First-principles data

Within MACE-MPA-0 (machine-learned potential), Se on the As site (SeAs) (next to 4 In) in In7GaP4As4 (Pmm2) (substituted fraction x = 1/8) is found to have a substitution energy E_sub of -0.27 eV.
Within HLE17, Na on the Rb site (NaRb) in Rb2LiCrBr6 (P-3m1) (substituted fraction x = 1/6) is found to have a total spin magnetic moment of the cell of 9 Bohr magnetons and a largest on-site spin moment of 3.356 Bohr magnetons.
Within r2SCAN, Na2UO3 (C2/m) is found to have an atomic volume of 14.2 Å3/atom.
Te on the Cl site (TeCl) (site 2 of 3) in Hg3HfS2Cl6 (P2_1/c) (substituted fraction x = 1/24) was studied in PBEsol, where its total spin magnetic moment of the cell equals 1 Bohr magnetons and its largest on-site spin moment equals 0.390 Bohr magnetons.
An isolated sheet of GeBi2S2Te2 (R3m) (1L nanosheet) was studied in LDA, where its energy of cleavage equals 0.35 J/m².
A neutral In vacancy (VIn) in ordered InAs0.25Sb0.75 (I-42m) (vs. pure elements, 32 atoms/cell) was studied in PBEsol (remark: doubtful), where its defect formation energy equals 2.23 eV.
The (100) surface of Pt7Ag4 (C2/m) (8.9 Å film) was studied in LDA, where its workfunction equals 4.97 eV.
Within HSE06, Al on the In site (AlIn) in Ti2InN (R-3m) (substituted fraction x = 1/7) is found to have a density of states within about 0.4 eV of the Fermi energy of 0.361 states/eV per atom.